Computed values

At the r2SCAN meta-GGA level, a neutral vacancy on the silicon sublattice (V_Si) in CaPd2SiP (space group I4mm) (25-atom cell) shows a mean density of states in a window of roughly ±0.4 eV centred on EF of 0.412 states/eV per atom.